α-cristobalite SiO<sub>2</sub>(101) surface with 4.9 single silanol groups per nm², C atom (bonded to 3 H and Al; one of 5 alike) of intact adsorbed Al2Me6, areal coverage of 0.61 per square nanometer by r2SCAN on r2SCAN+rVV10 geometries (remark: partly dissociated, with a bond stretched by over 18%) => Bader atomic charge q(C) in the electronic ground state -0.71 e, net Bader charge of the core-ionized carbon atom, core-hole charge included -1.38 e, adsorbate Bader electron gain in the core-hole state (overstates charge transfer) 0.08, range (max − min) of C 1s shifts over like atoms in the initial-state approximation 0.52 eV
(2×2)-O/Ru(0001) (0.25 ML, hcp hollow), C atom (bonded to H, 2 C and Mg; one of 5 alike) of intact adsorbed MgCp2, areal coverage of 0.99 per square nanometer by r2SCAN on r2SCAN+rVV10 geometries (remark: partly dissociated, with a bond stretched by over 18%) => Bader atomic charge q(C) in the electronic ground state -0.23 e, net Bader charge of the core-ionized carbon atom, core-hole charge included -1.29 e, adsorbate Bader electron gain in the core-hole state (overstates charge transfer) 0.53, range (max − min) of C 1s shifts over like atoms in the initial-state approximation 0.09 eV
clean Mo(110) surface, C atom (in C8H10O2Ru; bonded to O and Ru, and to 3 Mo of the surface; one of 2 alike) of the adsorbed product of the step Ru(dmbd)(CO)3 → Ru(dmbd)(CO)2* + CO* (dmbd = 2,3-dimethylbutadiene), areal coverage of 0.89 per square nanometer by r2SCAN on r2SCAN+rVV10 geometries (remark: the product may have lower forms) => Bader atomic charge q(C) in the electronic ground state -0.08 e, net Bader charge of the core-ionized carbon atom, core-hole charge included -0.63 e, adsorbate Bader electron gain in the core-hole state (overstates charge transfer) 1.06, range (max − min) of C 1s shifts over like atoms in the initial-state approximation 0.16 eV